Simulation summary

crystal & space group & case & functional & remark & result \\
\hline
In$_6$P$_5$As & No. 6 & biaxially strained by +1% in the (001) plane & PET-OMAD-S (machine-learned potential) & - & strain energy 2.170 meV per atom; mean in-plane stress σ$_∥$ (positive = tensile) 1.312 GPa \\
WMoN2 & Pmm2 & +1.5% uniaxial strain along [100] & PET-OMAD-S (machine-learned potential) & - & strain energy 2.311 meV per atom; applied uniaxial stress (σ > 0 for tension) 5.063 GPa \\
In$_7$P$_5$As$_2$ & No. 160 & (0001) in-plane biaxial strain of +1.5%, no out-of-plane cell relaxation & GFN1-xTB (tight binding) & - & strain energy 5.285 meV per atom; mean in-plane stress σ$_∥$ (positive = tensile) 2.021 GPa \\
AlRu$_2$Ta & No. 123 & -0.75% uniaxial deformation along [100] & PET-OMAD-S (machine-learned potential) & - & strain energy 0.876 meV per atom; applied uniaxial stress (σ > 0 for tension) -2.566 GPa \\
Al$_6$WTi & No. 123 & (001) in-plane biaxial strain of -2.4%, no out-of-plane cell relaxation & PET-OMAD-S (machine-learned potential) & - & strain energy 18.57 meV per atom; mean in-plane stress σ$_∥$ (positive = tensile) -8.392 GPa \\
AlN & Fm-3m & -1% uniaxial strain along [111] & DFT-PBEsol & - & strain energy 1.929 meV per atom; applied uniaxial stress (σ > 0 for tension) -6.710 GPa \\
TiZrSn$_2$O$_6$ & No. 38 & biaxially strained by +0.75% in the (001) plane & DFT-PBE & - & strain energy 1.067 meV per atom; mean in-plane stress σ$_∥$ (positive = tensile) 1.788 GPa \\
lithium osmate & No. 167 & biaxially strained by +1.5% in the (0001) plane & PET-OMAD-S (machine-learned potential) & - & strain energy 3.661 meV per atom; mean in-plane stress σ$_∥$ (positive = tensile) 3.988 GPa \\
Ga3AlAs4 & P-4m2 & -1% biaxial strain in the (001) plane & DFT-PBEsol & - & strain energy 1.639 meV per atom; mean in-plane stress σ$_∥$ (positive = tensile) -1.154 GPa \\
thallium gallium ditelluride & No. 140 & -3% uniaxial deformation along [001] & DFT-PBEsol & - & strain energy 5.212 meV per atom; applied uniaxial stress (σ > 0 for tension) -1.854 GPa \\
Li2NiAlO4 & C2/m & -1.5% biaxial strain in the (001) plane & PET-OMat-S (machine-learned potential) & - & strain energy 3.249 meV per atom; mean in-plane stress σ$_∥$ (positive = tensile) -4.202 GPa \\
SnTiBa$_2$O$_6$ & No. 99 & biaxially strained by -2% in the (001) plane & DFT-PBE & doubtful & strain energy 10.56 meV per atom \\
8H-zinc monosulfide & - & -1.5% uniaxial deformation along [0001] & DFT-PBE & - & strain energy 1.831 meV per atom; applied uniaxial stress (σ > 0 for tension) -1.727 GPa \\
stannite-type HgCu$_2$SiTe$_4$ & - & +1.5% strain along [110], no Poisson relaxation & DFT-PBE & - & strain energy 1.218 meV per atom \\
Co$_2$Fe$_2$N & No. 123 & biaxially strained by -0.8% in the (001) plane & MACE-MPA-0 (machine-learned potential) & - & strain energy 1.305 meV per atom; mean in-plane stress σ$_∥$ (positive = tensile) -2.523 GPa \\
Al3P2As & P3m1 & -1.5% uniaxial strain along [0001] & DFT-PBE & - & strain energy 2.158 meV per atom; applied uniaxial stress (σ > 0 for tension) -2.076 GPa \\
Ti2CN & Cmmm & +1.2% shear strain between [001] and [100] & MACE-MPA-0 (machine-learned potential) & - & strain energy 0.914 meV per atom; τ 2.480 GPa \\
NaCl-type hafnium(IV) carbide & - & biaxially strained by +1% in the (001) plane & PET-OMAD-S (machine-learned potential) & - & strain energy 4.045 meV per atom; mean in-plane stress σ$_∥$ (positive = tensile) 5.249 GPa \\
ordered Ge$_{0.25}$Si$_{0.75}$O$_2$ & No. 5 & biaxially strained by +1% in the (001) plane & MACE-MPA-0+D3(BJ) (machine-learned potential) & - & strain energy 0.540 meV per atom; mean in-plane stress σ$_∥$ (positive = tensile) 0.594 GPa \\
ordered GaP$_{0.75}$Sb$_{0.25}$ & No. 38 & +0.5% uniaxial deformation along [100] & GFN1-xTB (tight binding) & - & strain energy 0.169 meV per atom; applied uniaxial stress (σ > 0 for tension) 0.451 GPa \\
W$_3$MoS$_2$Se$_6$ & - & two-dimensional crystal, both in-plane lattice constants changed by -1.5% & DFT-PBE & - & strain energy 6.884 meV per atom; average in-plane stress (tensile positive) -2.345 N/m \\
ordered PbS$_{0.25}$Se$_{0.25}$Te$_{0.5}$ & C2/m & -1.5% uniaxial strain along [100] & rev-vdW-DF2 & - & strain energy 0.968 meV per atom; applied uniaxial stress (σ > 0 for tension) -0.635 GPa \\
SnHfPb$_2$O$_6$ & No. 87 & biaxially strained by +0.8% in the (100) plane & DFT-PBEsol & - & strain energy 1.433 meV per atom; mean in-plane stress σ$_∥$ (positive = tensile) 2.340 GPa \\
TiHfS$_2$Se$_2$ & - & two-dimensional crystal, uniaxially strained by +2.4% along a shortest lattice vector, transverse dimensions unchanged & DFT-PBE & - & strain energy 4.067 meV per atom; σ$_{2D}$ (uniaxial, tensile positive) 1.591 N/m \\
C15 Al$_2$Sc & No. 227 & biaxially strained by +1.5% in the (001) plane & PET-OMat-S (machine-learned potential) & - & strain energy 5.095 meV per atom; mean in-plane stress σ$_∥$ (positive = tensile) 2.902 GPa \\
WHfO$_5$ & No. 31 & -1.2% uniaxial deformation along [100] & DFT-PBE & - & strain energy 1.649 meV per atom; applied uniaxial stress (σ > 0 for tension) -2.874 GPa \\
RbCsTeI$_6$ & No. 216 & +4.5% uniaxial deformation along [001] & DFT-PBEsol & - & strain energy 3.053 meV per atom; applied uniaxial stress (σ > 0 for tension) 0.532 GPa \\
AgKBr$_2$ & No. 164 & biaxially strained by -0.75% in the (0001) plane & DFT-PBEsol & - & strain energy 0.489 meV per atom; mean in-plane stress σ$_∥$ (positive = tensile) -0.345 GPa \\
Al4P3As & Cm & +3.6% biaxial strain in the (001) plane & MACE-MPA-0 (machine-learned potential) & - & strain energy 23.46 meV per atom; mean in-plane stress σ$_∥$ (positive = tensile) 4.773 GPa \\
Ca4PBiO & I4mm & +1% biaxial strain in the (100) plane, other dimensions held & optB88-vdW & - & strain energy 1.805 meV per atom; mean in-plane stress σ$_∥$ (positive = tensile) 1.185 GPa \\
Sn$_3$CuAu$_2$ & No. 194 & biaxially strained by -0.75% in the (0001) plane & PET-MAD-S 1.6 (machine-learned potential) & - & strain energy 1.064 meV per atom; mean in-plane stress σ$_∥$ (positive = tensile) -1.054 GPa \\
ordered W$_{0.5}$Mo$_{0.5}$O$_3$ & No. 74 & biaxially strained by -1.5% in the (001) plane & PET-MAD-S 1.6 (machine-learned potential) & - & strain energy 7.130 meV per atom; mean in-plane stress σ$_∥$ (positive = tensile) -5.359 GPa \\